First-principles data

When an H on metal at an O vacancy holding two H (charge 0) in In₂O₃ (amorphous) is calculated with LAK on r²SCAN geometries (remark: such values missed their lab check, which had only other elements; a learned potential made the glass; some sites aren't minima in HSE06; some sites include a lasting rearrangement of the glass), the size of the quadrupole coupling C_Q of ²H (mean over 14 sites) is 0.052 MHz, the size of the quadrupole coupling C_Q of ²H (lowest of 14 sites) is 0.021 MHz, the size of the quadrupole coupling C_Q of ²H (highest of 14 sites) is 0.071 MHz, the scatter (1σ) of the size of the quadrupole coupling C_Q of ²H (over 14 sites) is 0.012 MHz, the size of the quadrupole coupling C_Q of ²H (mean over the 8 sites where it's bonded to 2 In) is 0.057 MHz and the size of the quadrupole coupling C_Q of ²H (mean over the 4 sites where it's bonded to 3 In) is 0.041 MHz.
We ran r2SCAN meta-GGA on a hydroxyl's H at interstitial H (charge +1) in amorphous In-Ga oxide (In:Ga = 3:1) (remark: such values missed their lab check, which had only other elements; a learned potential made the glass; some sites aren't minima in HSE06; some sites include a lasting rearrangement of the glass) and found that its size of the quadrupole coupling C_Q of ²H (mean over 33 sites) is 0.238 MHz, its size of the quadrupole coupling C_Q of ²H (lowest of 33 sites) is 0.141 MHz, its size of the quadrupole coupling C_Q of ²H (highest of 33 sites) is 0.288 MHz, its scatter (1σ) of the size of the quadrupole coupling C_Q of ²H (over 33 sites) is 0.039 MHz, its size of the quadrupole coupling C_Q of ²H (mean over the 9 sites where its O is bonded to 2 In and 1 Ga) is 0.231 MHz and its size of the quadrupole coupling C_Q of ²H (mean over the 17 sites where its O is bonded to 3 In) is 0.234 MHz.